Calculated properties

crystal & symmetry & system & method & remark & result \\
\hline
molybdenum diphosphide (MoP2) & Cmc2_1, orthorhombic & P = 3 GPa & HISS & - & density of states within about 0.2 eV of the Fermi level 0.107 states/eV per atom \\
Lu2Pd5B4 & Fmmm, orthorhombic & - & PET-OMat-S (machine-learned potential) & without LO-TO splitting & highest zone-center phonon 742 cm-1 \\
Ga2AsTe & P63/mmc & - & DFT-r2SCAN & - & formation energy -0.13 eV/atom \\
AlPO4 & P6422 & -1% biaxial strain in the (0001) plane & DFT-r2SCAN & doubtful & hole mass (harmonic mean over directions) 2.971 m_e \\
ScNbInC & P-3m1, trigonal & - & MACE-MPA-0 (machine-learned potential) & - & bulk modulus 112 GPa \\
ZrMnIr & Imma, orthorhombic & - & DFT-PBEsol & - & magnetic moment 0.00 μB/atom \\
LiAsO2 & P4/nmm & - & DD-PBE0 & - & calculated smallest direct gap 1.286 eV \\
Ti3VMo4Pd4 & P-1, triclinic & - & DFT-r2SCAN & - & density of states within about 0.4 eV of the Fermi level 0.627 states/eV per atom; energy relative to the I4mm order -2.223 meV/atom \\
FeCoNi4Zn2C2 & I4/mmm, tetragonal & - & DFT-PBEsol & - & formation energy -0.09 eV/atom \\
GaAl6Sb4As3 & R3m, rhombohedral & - & BEEF-vdW & doubtful: it includes the strain energy of another functional's geometry & formation energy -0.25 eV/atom \\
Pt5Al & Cmmm, orthorhombic & - & EAM (force field) & - & bulk modulus 256 GPa \\
SnGe5Te6 & P2/m, monoclinic & - & DFT-PBEsol & - & formation energy -0.11 eV/atom \\